Simulation summary

| Crystal | Symmetry | Case | Functional | Remark | Result |
|---|---|---|---|---|---|
| monoclinic HfO2 | - | point defect Be_Hf, net spin 0 μB at charge 0 and 1 μB at charge -1, in a metastable form at charge -1 | HSE06 | it has rearranged away from the named sites; the same atoms are lower as another defect; one charge is never the lowest (negative U); the carrier changes its orbital on the way; one vibration describes it poorly; the host also self-traps holes; from an extrapolated curve; such barriers missed their lab check, and real ones can be far lower | Marcus activation energy for hole capture by the defect in charge state -1 0.17 eV |
| Si | - | Au_Si–Sb_Si pair, net spin 1 μB at charge +1 and 2 μB at charge 0 | r2SCAN | the spin is unsure; the carrier changes its orbital on the way; such barriers missed their lab check, and real ones can be far lower | nonradiative electron capture barrier in the Marcus approximation, charge state +1 before capture 1.17 eV; Marcus activation energy for hole capture by the defect in charge state 0 0.02 eV |
| β-Ga2O3 | C2/m, no. 12 | point defect C_O, on the O site with 4 Ga neighbours at a mean 2.01 Å, net spin 1 μB at charge -1 and 0 μB at charge -2, in a metastable form at charge -1 | HSE06 | the host also self-traps holes; such barriers missed their lab check, and real ones can be far lower | Marcus activation energy for hole capture by the defect in charge state -2 1.10 eV |
| 4H-CSi | - | point defect Se_C, on the hexagonal site of C, net spin 1 μB at charge +1 and 0 μB at charge 0 | DD-r2SCAN | such barriers missed their lab check, and real ones can be far lower | nonradiative electron capture barrier in the Marcus approximation, charge state +1 before capture 0.00 eV; classical thermal barrier for hole capture from the 1D configuration-coordinate model, starting charge state 0 2.43 eV |